With HISS, we obtain for cubic Hf<sub>4</sub>Co<sub>7</sub>Ge<sub>6</sub> (hafnium cobalt germanide) (Im-3m) a density of states within about 0.4 eV of the Fermi energy of 0.442 states/eV per atom.
Calculations on Ta substituting for Al in Pt2CuAl (P4/mmm) (1 in 8) with HSE06 yield a density of states within about 0.4 eV of the Fermi energy of 0.196 states/eV per atom.
With optB88-vdW, we obtain for a substitutional Hg impurity at the Ga site in orthorhombic Ba<sub>2</sub>InGaO<sub>5</sub> (barium indium gallium oxide) (Ima2) (substitution level 1/4) (remark: doubtful: the moment doesn't fit the electron count, so bands are partly filled on this k-mesh) a net spin magnetization integrated over the cell of 0.774 μ_B and a maximum atom-resolved spin moment of 0.071 μ_B.
With r²SCANh, we obtain for Cs4MgP2 (R-3m) a volume of 46.2 Å3/atom.
With r2SCAN, we obtain for a (110)-oriented surface of orthorhombic RbAlS<sub>2</sub> (rubidium aluminum sulfide) (Ama2) (film thickness 10.5 Å) an electron affinity χ of 2.53 eV.
Calculations on a substitutional Zn impurity at the Mg site in tetragonal Mg-Sc-Ir-Pt compound MgScIrPt (P4mm) (substitution level 1/8) with HSE06 yield a substitutional energy of 0.41 eV.
Calculations on a neutral Sn vacancy in tetragonal Ta-V-Sn compound Ta<sub>3</sub>V<sub>4</sub>Sn (P4/mmm) (32 atoms per supercell, pure elements as reference) with r2SCAN yield a formation enthalpy of 4.33 eV.
With GAM, we obtain for orthorhombic Sc-Rh-Ga compound Sc<sub>5</sub>Rh<sub>6</sub>Ga (Immm) a density of states within about 0.4 eV of the Fermi energy of 0.341 states/eV per atom.
With OFR2, we obtain for tetragonal La-Pt-In-Ga compound LaPtInGa<sub>2</sub> (P4/nmm) a calculated band-gap energy of 0.00 eV.
With HISS, we obtain for Cu3Au-type PtNi<sub>3</sub> a calculated band-gap energy of 0.00 eV.
Calculations on a neutral Ti vacancy in cubic manganese hexafluorotitanate (Fm-3m) (periodic cell with 32 atoms) with r²SCAN+rVV10 yield a net spin magnetization integrated over the cell of 16 μ_B and a maximum atom-resolved spin moment of 4.122 μ_B.
With HSE06, we obtain for a neutral Si vacancy (site 2 of 4) in CaY3Si8 (P-4m2) (48-atom cell, from the pure elements) (remark: doubtful: it includes the strain energy of another functional's geometry) a formation enthalpy of -0.19 eV.
With r2SCAN, we obtain for tetragonal Co-Pd-Ni compound CoPd<sub>3</sub>Ni<sub>4</sub>(100) (I4/mmm) (film thickness 7.4 Å) a net magnetic moment μ of 0.81 μ_B/atom.
Calculations on Ni substituting for C in CuBC4N4 (P-43m) (1 in 16) with r²SCAN+rVV10 yield a net spin magnetization integrated over the cell of 2 μ_B and a maximum atom-resolved spin moment of 0.773 μ_B.
Calculations on a neutral Ba vacancy in hexagonal Ba-Au-Ga compound BaAu<sub>3</sub>Ga<sub>2</sub> (P6/mmm) (periodic cell with 36 atoms) with r2SCAN yield an average outward displacement of the defect's nearest neighbors of 0.033 angstrom and a maximum displacement of a host atom from its unrelaxed position of 0.710 angstrom.
With PBEsol, we obtain for rhombohedral Zr-Mn-Zn-Cu compound ZrMnZn<sub>3</sub>Cu (R3m) a volume of 14.1 Å3/atom.
Calculations on orthorhombic Ta<sub>2</sub>CN (Cmc2<sub>1</sub>) with r2SCAN yield a density of states within about 0.2 eV of the Fermi energy of 0.508 states/eV per atom.
With HSE06, we obtain for a (001)-oriented surface of monoclinic TiMnO<sub>4</sub> (titanium manganese oxide) (P2/c) (film thickness 7.3 Å) (remark: not the ground state) a calculated band-gap energy of 2.15 eV.
Calculations on a substitutional Mo impurity at the Ru site in CsCl-type VRu (substitution level 1/16) with r²SCAN+rVV10 yield a density of states within about 0.4 eV of the Fermi energy of 1.292 states/eV per atom.
With r2SCAN, we obtain for the (110) surface of NbPd (P4/mmm) (11.8 Å film) a density of states within about 0.2 eV of the Fermi energy of 0.851 states/eV per atom.
With r²SCAN+rVV10, we obtain for a neutral O vacancy (6-fold site) in Ba3GaO5 (I4/mcm) (36-atom cell, from the pure elements) a formation enthalpy of 0.46 eV.
Calculations on CaPd2Au4 (I4/mmm) with HSE06 yield a density of states within about 0.4 eV of the Fermi energy of 0.252 states/eV per atom.
With HSE06, we obtain for a (11-20)-oriented surface of rhombohedral SnZrBr<sub>6</sub> (tin zirconium bromide) (R-3) (film thickness 10.2 Å) a valence band maximum below the vacuum level of 7.25 eV.
Calculations on tetragonal Mg-Hf-In compound MgHf<sub>4</sub>In<sub>5</sub>(101) (P4/mmm) (film thickness 12.2 Å) with PBEsol yield a work function Φ of 3.76 eV.